Within r2SCAN with HSE06 band edges, Bi deposited on CdSe(0001̄) (remark: this method failed a lab check: a barrier's change between two contacts on one III–V crystal; this method failed a lab check: a barrier's change between two nitrides or other such compounds on Si or Ge) is found to have a φBn of 0.290 eV and a φBp of 1.13 eV.
Within r2SCAN+rVV10 with HSE06 band edges, orthorhombic ThS₂(001) grown on hexagonal MoTe₂(0001) is found to have a barrier height for holes going from ThS₂ to MoTe₂ of 0.0949 eV and a barrier height for electrons going from MoTe₂ to ThS₂ of 0.534 eV.
tetragonal BaS₃(101) on an orthorhombic Sr₂PdO₃(001) substrate was studied in r2SCAN+rVV10, where its work per unit area to separate the interface into two free surfaces equals 0.585 J/m2, its smallest cross-interface atomic separation equals 2.55 Å and its dipole-induced potential shift at the interface equals 0.762 eV.
Within r2SCAN+rVV10, tetragonal Ti₅Si₄(101) on a tetragonal Ba₂HfS₄(001) substrate, coincidence cell 2 is found to have a smallest cross-interface atomic separation of 2.39 Å and a dipole-induced potential shift at the interface of 2.25 eV.
Within r2SCAN+rVV10 with HSE06 band edges, cubic CuI(100) grown on orthorhombic Al₄CO₄(010) is found to have a barrier height for holes going from CuI to Al₄CO₄ of 2.73 eV and a barrier height for electrons going from Al₄CO₄ to CuI of 0.0795 eV.
Within r2SCAN+rVV10, I4/mmm Ba2SnO4(001) on F-43m NbFeSb(100) is found to have a work per unit area to separate the interface into two free surfaces of 1.47 J/m2, a smallest cross-interface atomic separation of 1.82 Å and a dipole-induced potential shift at the interface of -2.12 eV.
cubic TmAu(100) on a tetragonal ZrSiS(001) substrate was studied in r2SCAN+rVV10, where its work per unit area to separate the interface into two free surfaces equals 2.24 J/m2, its smallest cross-interface atomic separation equals 2.72 Å and its work function difference (TmAu minus ZrSiS) equals -1.25 eV.
orthorhombic Sr₂Ta₂O₇(010) grown on rutile-type CoF₂(100) was studied in r2SCAN+rVV10 with HSE06 band edges, where its barrier height for holes going from Sr₂Ta₂O₇ to CoF₂ equals -0.342 eV and its barrier height for electrons going from CoF₂ to Sr₂Ta₂O₇ equals -0.952 eV.
a GaAsP (68.75% P)/GaP heterostructure grown on GaP(001) was studied in HSE06 + spin-orbit coupling, where its barrier height for electrons going from GaAs₀.₃₁₂₅P₀.₆₈₇₅ to GaP equals 0.00824 eV, its barrier height for holes going from GaAs₀.₃₁₂₅P₀.₆₈₇₅ to GaP equals 0.271 eV, its calculated band gap Eg of GaAs₀.₃₁₂₅P₀.₆₈₇₅ equals 1.94 eV and its calculated band gap Eg of GaP equals 2.22 eV.
Within r2SCAN with HSE06 band edges, Os3Hf on amorphous Al2O3 (remark: a learned potential made the glass; doubtful) is found to have a φBp of 4.36 eV.
cubic Ir(111) on a trigonal Nd₂O₂S(0001) substrate was studied in r2SCAN+rVV10, where its smallest cross-interface atomic separation equals 2.12 Å and its dipole-induced potential shift at the interface equals 1.72 eV.
Within r2SCAN+rVV10, B2 TbZn(100) on an orthorhombic TiSi(210) substrate is found to have a work per unit area to separate the interface into two free surfaces of 2.55 J/m2, a smallest cross-interface atomic separation of 2.76 Å and a work function difference (TbZn minus TiSi) of -1.29 eV.
Pt on CdS(000-1) was studied in r2SCAN, where its interfacial energy equals 0.858 J/m2.
Within r2SCAN+rVV10, Fm-3m Ag(111) on Cmcm MgTi2O5(001) (remark: this method failed a lab check: work of separation) is found to have a work per unit area to separate the interface into two free surfaces of 0.687 J/m2.
Within r2SCAN+rVV10 with HSE06 band edges, trigonal BaMg₂Sb₂(0001) grown on tetragonal CuGaSe₂(110) is found to have a barrier height for holes going from BaMg₂Sb₂ to CuGaSe₂ of 0.369 eV and a barrier height for electrons going from CuGaSe₂ to BaMg₂Sb₂ of 0.171 eV.
Au3Zr on amorphous ZrO2 was studied in r2SCAN with HSE06 band edges (remark: a learned potential made the glass; doubtful), where its φBp equals 3.90 eV.